CoAl2 (#227) was studied in r2SCAN meta-GGA, where its shear modulus equals 83 GPa and its Young's modulus equals 209 GPa.

AcGaO3 (#221) was studied in r²SCAN+rVV10, where its shear modulus equals 116 GPa and its Young's modulus equals 291 GPa.

SrNb2O6 (#225) was studied in r²SCAN+rVV10, where its shear modulus equals 115 GPa and its Young's modulus equals 292 GPa.

Within r2SCAN meta-GGA, Sc4SbS3 (#166) is found to have a shear modulus of 57 GPa and a Young's modulus of 142 GPa.

Within r2SCAN meta-GGA, Ba2ZnTeO6 (Fm-3m) is found to have a shear modulus of 60 GPa and a Young's modulus of 156 GPa.

Within r2SCAN meta-GGA, YTa(PO4)2(SeO4) (#9) is found to have a shear modulus of 26 GPa and a Young's modulus of 69 GPa.

KCrV2O7 (#13) was studied in r²SCAN+U, where its shear modulus equals 43 GPa and its Young's modulus equals 108 GPa.

Within r2SCAN meta-GGA, YNiRh2B (P4/mmm) is found to have a shear modulus of 82 GPa and a Young's modulus of 215 GPa.

Within r2SCAN meta-GGA, Zr5Ga3 (#193) is found to have a shear modulus of 73 GPa and a Young's modulus of 180 GPa.

Within GGA-PBEsol, Ta4Ni9Cu3 (#25) is found to have a shear modulus of 83 GPa and a Young's modulus of 223 GPa.

Within r2SCAN meta-GGA, CaCdW2O8 (I-4) is found to have a shear modulus of 31 GPa and a Young's modulus of 84 GPa.

Ho2TeS2 (P-3m1) was studied in r2SCAN meta-GGA, where its shear modulus equals 27 GPa and its Young's modulus equals 70 GPa.

Co5Al6 (#71) was studied in r2SCAN meta-GGA, where its shear modulus equals 112 GPa and its Young's modulus equals 269 GPa.

BaCuGa (P-6m2) was studied in r2SCAN meta-GGA, where its shear modulus equals 10 GPa and its Young's modulus equals 28 GPa.

Within r²SCAN+rVV10, K2C2 (I41/acd) is found to have a shear modulus of 9 GPa and a Young's modulus of 23 GPa.

Pd8Ge3 (#147) was studied in r2SCAN meta-GGA, where its shear modulus equals 37 GPa and its Young's modulus equals 102 GPa.

Within r2SCAN meta-GGA, ScZr4Te2Se6 (#12) is found to have a shear modulus of 34 GPa and a Young's modulus of 84 GPa.

Within r²SCAN+rVV10, LiTeBr4 (Cccm) is found to have a shear modulus of 13 GPa and a Young's modulus of 34 GPa.

Within r2SCAN meta-GGA, Sc8C4N (#166) is found to have a shear modulus of 73 GPa and a Young's modulus of 179 GPa.

BiSbTeSe2 (#160) was studied in r²SCAN+rVV10, where its shear modulus equals 21 GPa and its Young's modulus equals 51 GPa.

orthorhombic Gd2Mo3O12 was studied in r2SCAN meta-GGA, where its shear modulus equals 29 GPa and its Young's modulus equals 71 GPa.

Within r2SCAN meta-GGA, ordered Mg0.25Hg0.25Zn0.5Se (#82) is found to have a shear modulus of 21 GPa and a Young's modulus of 57 GPa.

Er2Os2Al (#71) was studied in r2SCAN meta-GGA, where its shear modulus equals 42 GPa and its Young's modulus equals 113 GPa.

Within GGA-PBEsol, MnP-type CrP (Pnma) is found to have a shear modulus of 150 GPa and a Young's modulus of 367 GPa.

Within r2SCAN meta-GGA, YPdIn (#189) is found to have a shear modulus of 32 GPa and a Young's modulus of 86 GPa.

Sc3PbC (Pm-3m) was studied in r²SCAN+rVV10, where its shear modulus equals 86 GPa and its Young's modulus equals 203 GPa.

Within r2SCAN meta-GGA, Sc5GeSe5 (#12) is found to have a shear modulus of 50 GPa and a Young's modulus of 122 GPa.

C3S8 (P-1) was studied in r²SCAN+rVV10, where its shear modulus equals 8 GPa and its Young's modulus equals 20 GPa.

Within r2SCAN meta-GGA, CrSi15(CN2)8N16 (#1) is found to have a shear modulus of 38 GPa and a Young's modulus of 100 GPa.

ZrGe2O6 (#162) was studied in DFT-LDA, where its shear modulus equals 124 GPa and its Young's modulus equals 317 GPa.

Zr2CuAl5 (Pbam) was studied in r2SCAN meta-GGA, where its shear modulus equals 88 GPa and its Young's modulus equals 210 GPa.

La3InTe6 (#36) was studied in r2SCAN meta-GGA, where its shear modulus equals 17 GPa and its Young's modulus equals 44 GPa.